DFT results

Formula	System	Functional	Remark	Magnetic moment of Zn (at rest) [μB]	Distance from Zn to its nearest atom (at rest) [Å]
Zn interstitial in a-Ti37Al27C36	largest interstitial voids as initial sites, relaxed, arithmetic mean over sites	r2SCAN meta-GGA	a learned potential made the glass	0.0	2.20